DFT (PBEsol) gives La2 Lu1 O6 Y1 [R3, rhombohedral] an average electron effective mass of 0.55 m₀.